We ran PBEsol ΔSCF on HSE06 geometries on an O atom (bonded to 2 Zn at 1.92 to 1.97 Å and 2 In at 2.13 to 2.35 Å; 5.0 Å from the defect's centre; 2.9 Å into the amorphous InGaZn4O7 from the interface) at an O vacancy (charge 0; 0.6 Å into the amorphous InGaZn4O7 from the interface) in a stack of HfO2 on InGaZn4O7 (both amorphous) (remark: atoms' shifts narrowly missed their lab check; one small model of the interface) and found that its O 1s BE shift (reference: mean peak position inside the amorphous InGaZn4O7, defect absent) is -0.42 eV, its oxygen 1s chemical shift excluding final-state screening, referred to the average photoemission line inside the amorphous InGaZn4O7 film without the defect is -0.39 eV and its O 1s final-state shift, referenced to the mean peak position in the interior of the pristine amorphous InGaZn4O7 is -0.03 eV.
We ran r²SCAN ΔSCF on HSE06 geometries on an O atom (bonded to 2 Al at 1.69 to 1.70 Å with an angle of 136°; 3.7 Å from the defect's centre; 1.9 Å into the amorphous Al2O3 from the interface) at an O vacancy (charge +2; 4.2 Å into the amorphous Al2O3 from the interface) in a stack of Al2O3 on In3GaZn2O8 (both amorphous) (remark: atoms' shifts narrowly missed their lab check; one small model of the interface; includes a wider rearrangement of the stack; an unsure alignment) and found that its O 1s BE shift (reference: mean peak position inside the amorphous Al2O3, defect absent) is -0.99 eV.
When an O atom (bonded to 1 H at 0.97 Å and 3 Hf at 2.10 to 2.67 Å; bonded to the added H; 2.7 Å into the amorphous HfO2 from the interface) at interstitial H (charge +1; 1.7 Å into the amorphous HfO2 from the interface) in a stack of a-HfO2 on monolayer WSe2 is calculated with PBEsol ΔSCF on HSE06+D3(BJ) geometries (remark: atoms' shifts narrowly missed their lab check; one small model of the interface; includes a wider rearrangement of the stack), the O 1s BE shift (reference: mean peak position inside the amorphous HfO2, defect absent) is 1.68 eV, the oxygen 1s chemical shift excluding final-state screening, referred to the average photoemission line inside the amorphous HfO2 film without the defect is 1.01 eV and the O 1s final-state shift, referenced to the mean peak position in the interior of the pristine amorphous HfO2 is 0.67 eV.
We ran LAK ΔSCF on r²SCAN geometries on an O atom (neighbours Zn at 1.87 Å (which has 4 O), Zn at 1.88 Å (4 O), Zn at 1.93 Å (4 O); 2.84 Å from the defect) at an O vacancy with one H 3.9 Å away (charge -1; as H on metal; the missing O was bonded to 4 Zn; the metals nearest to the vacant site are Zn at 1.6 Å, Zn at 1.8 Å, Zn at 1.9 Å, Zn at 2.1 Å and Zn at 2.9 Å) in amorphous gallium zinc oxide with an atomic Ga:Zn ratio of 1:2 (remark: not checked against measurements; a learned potential made the glass; it may ionize in a larger cell; metals trap two of the electrons, and in HSE06 such forms are almost never as stable as charge +1; without the cell's charged background, about 0.2 eV higher per unit of positive charge) and found that its O 1s chemical shift in binding energy, referenced to the average of all O sites in the defect-free film is -0.82 eV.
When an O atom (in C12H28HfO4; bonded to C and Hf, and to Si of the surface) of reacted Hf(OiPr)4 (split into C9H21HfO3 (on O) and C3H7O (on Si)) on amorphous SiO2 with 4.1 Si-CH3 per nm² (coverage 0.34 per nm²) is calculated with r²SCAN ΔSCF on r²SCAN+rVV10 geometries (remark: not checked against measurements; one small patch, and a learned potential made the glass; other products may be lower), the core-level O 1s binding-energy shift (relative to O bonded to C and Hf in gaseous Hf(OiPr)4) is 1.20 eV, the initial-state part of the O 1s shift (relative to O bonded to C and Hf in gaseous Hf(OiPr)4) is 1.56 eV and the final-state (screening) part of the O 1s shift (relative to O bonded to C and Hf in gaseous Hf(OiPr)4) is -0.36 eV.
We ran r²SCAN ΔSCF on HSE06 geometries on an O atom (bonded to 2 Ga at 1.96 to 1.99 Å, 1 In at 2.07 Å and 1 Zn at 2.15 Å; 4.0 Å from the defect's centre; 2.6 Å into the amorphous InGa3Zn2O8 from the interface) at an O vacancy with 2 N in place of 2 O beside it (charge 0; 0.2 Å into the amorphous InGa3Zn2O8 from the interface) in a stack of amorphous HfO2 on amorphous InGa3Zn2O8 (remark: atoms' shifts narrowly missed their lab check; one small model of the interface; includes a wider rearrangement of the stack; atoms move off their sites) and found that its O 1s BE shift (reference: mean peak position inside the amorphous InGa3Zn2O8, defect absent) is 0.06 eV.
We ran HSE06 ΔSCF on r²SCAN geometries on Mg on Al's site next to N on O's site in α-Al2O3 in R-3c (charge +2, atom: O with 1 N at 1.50 Å, 2 Al at 1.91 to 2.01 Å and 1 Mg at 2.07 Å, 1.5 Å from the defect) (remark: such values missed their lab check) and found that its O 1s core-level binding energy shift from the defect-free crystal is 3.07 eV.
We ran PBEsol ΔSCF on r²SCAN geometries on the Ca_Ga–Si_Ga pair in β-Ga2O3 (charge 0, on the Ga site with 6 O at 1.94 to 2.07 Å and the Ga site with 4 O at 1.84 to 1.87 Å, atom: O with 1 Si at 1.61 Å, 1 Ga at 1.85 Å and 1 Ca at 2.23 Å, 1.6 Å from the defect) (remark: such values missed their lab check) and found that its O 1s BE shift referenced to the same crystallographic site in the pristine host is 0.40 eV and its O 1s BE shift referenced to the mean over O sites in the pristine host is 0.51 eV.
We ran HSE06 ΔSCF on r²SCAN geometries on an O atom (neighbours Ga at 1.86 Å (which has 3 O), In at 2.06 Å (5 O), In at 2.21 Å (5 O); 2.45 Å from the defect) at an O vacancy holding one H (charge -1; as H on metal; the missing O was bonded to 2 In and 2 Ga; nearest metals Ga at 1.8 Å, In at 2.3 Å, In at 2.6 Å, Ga at 3.4 Å and Ga at 3.5 Å) in amorphous indium gallium oxide with an atomic In:Ga ratio of 3:1 (remark: not checked against measurements; a learned potential made the glass; the structure isn't a minimum in HSE06; it may ionize in a larger cell; metals trap two of the electrons, and in HSE06 such forms are almost never as stable as charge +1; includes a lasting rearrangement of the glass; without the cell's charged background, about 0.2 eV higher per unit of positive charge) and found that its O 1s chemical shift in binding energy, referenced to the average of all O sites in the defect-free film is -0.22 eV.
When an O atom (bonded to 1 H at 0.98 Å, 1 Si at 1.67 Å and 1 Zn at 2.13 Å; bonded to the added H; 0.1 Å into the amorphous InGaZnO4 from the interface) at an O vacancy with added H (charge +3; 0.6 Å into the amorphous InGaZnO4 from the interface) in a stack of model 2 of the amorphous SiO2/amorphous InGaZnO4 heterostructure is calculated with HSE06 ΔSCF (remark: atoms' shifts narrowly missed their lab check; one small model of the interface; includes a wider rearrangement of the stack; atoms move off their sites; the passivant doesn't stay bonded at the defect), the defect-induced shift in the O 1s binding energy of the same atom is 3.31 eV.
When an O atom (neighbours Ga at 1.87 Å (which has 4 O), Ga at 1.88 Å (4 O), Ga at 1.97 Å (4 O); 1.99 Å from the defect) at an O vacancy (charge +2; the missing O was bonded to 1 In and 2 Ga; nearest metals Ga at 2.1 Å, Ga at 2.3 Å, In at 2.4 Å, Ga at 3.1 Å and Ga at 3.2 Å) in amorphous indium gallium oxide with an atomic In:Ga ratio of 1:5 is calculated with LAK ΔSCF on r²SCAN geometries (remark: not checked against measurements; a learned potential made the glass; includes a lasting rearrangement of the glass; without the cell's charged background, about 0.2 eV higher per unit of positive charge), the O 1s chemical shift in binding energy, referenced to the average of all O sites in the defect-free film is 0.57 eV.
We ran LAK ΔSCF on r²SCAN geometries on an O atom (neighbours Ga at 1.91 Å (which has 4 O), In at 2.11 Å (5 O), In at 2.26 Å (6 O), In at 2.30 Å (6 O)) in amorphous oxide with a metal composition of In:Ga:Zn = 10:1:1 (defect-free, melt-quenched sample 6) (remark: not checked against measurements; a learned potential made the glass) and found that its O 1s chemical shift in binding energy, referenced to the average of all O sites in the defect-free film is 0.45 eV.